Rh_Ni in NiAl(100) (Al-terminated, site depth 1.4 Å) | BEEF-vdW on rescaled rev-vdW-DF2 geometries (remark: the same calculation in rev-vdW-DF2 missed its lab check on pure metals) | energy of segregation from the corresponding site 4.3 Å deep to this site (negative if favorable): -0.08 eV
Os (osmium) (P6_3/mmc), Al replacing Os at the I_2 fault, (0001) plane, | r²SCAN (remark: not checked against measurements; the reference site may not be converged) | segregation energy at the site closest to the fault plane (negative = bound): -0.514 eV
AlN (aluminum nitride) (F-43m), Mg_Al at the (111) intrinsic stacking fault, charge -1 | PBEsol on rescaled r2SCAN geometries (VASP) (remark: not checked against measurements; uncertain by about 0.02 eV from the potential step across the fault) | dopant segregation energy at the site closest to the fault plane, taken from the side of the polar fault with the lower dopant energy, negative values meaning segregation is favored: 0.258 eV | minimum segregation energy over sites near the planar fault, for the side of the polar fault on which the defect has the lower energy, negative if bound to the fault: -0.013 eV
Ge (P63/mmc), interstitial Li at the I3 (T2) stacking fault on (0001), charge +1 | PBEsol on rescaled r2SCAN geometries (VASP) (remark: not checked against measurements) | segregation energy at the most favorable site in or next to the fault (negative if bound): 0.028 eV